| formula | symmetry | case | method | remark | surface energy γ [J/m2] |
|---|---|---|---|---|---|
| Cs8W3TeO16 | No. 6 | (001) slab | r2SCAN | - | 0.2 |
| Na5Mg10In4GaTe20 | I-4 | (121) surface | r²SCAN+rVV10 | - | 0.4 |
| CoNiBe2 intermetallic | No. 225 | (110) slab, nonmagnetic calculation | r2SCAN | - | 3.0 |
| Zn7Ge(SH)8Cl8 | No. 1 | (011) slab | r2SCAN | - | 0.2 |
| LiBaSr2Mg2CuP4 | No. 143 | (11-23) slab | r2SCAN | - | 0.7 |
| Li3Al3SiTe4Se4 | No. 3 | (110) slab | r²SCAN+rVV10 | - | 0.5 |
| magnesium cadmium telluride MgCdTe2 | No. 160 | (11-20) slab | r²SCAN+rVV10 | - | 0.4 |
| La3Mg3Ni2Zn intermetallic | No. 189 | (21-30) slab, nonmagnetic calculation | PBEsol | - | 1.0 |
| Cd15Zn16HfSiTe31 | No. 8 | (111) slab | r2SCAN | may be polar | 0.3 |
| Sr3NiCu2 intermetallic | No. 62 | (001) slab, nonmagnetic calculation | r2SCAN | - | 0.6 |
| Ti2Si3As | I-4m2 | (001) surface | r2SCAN | - | 0.9 |
| rubidium silver niobium sulfide RbAg2NbS4 | No. 23 | (100) slab | r2SCAN | - | 0.1 |